| compound | system | method | remark | reactive chemisorption energy, gas-phase reference (negative = exothermic) [eV] |
|---|---|---|---|---|
| acetylacetone (enol) adsorbed on hydroxylated monoclinic HfO2(-111), with 2.3 terminal OH and 2.3 bridging OH per nm² | coverage 0.76 per nm², reacted: split into C5H7O2 (on Hf) and H (on O), 1 O-H bond opened | RPBE-D3//r2SCAN+rVV10 | not checked against measurements; other products may be lower | -1.51 |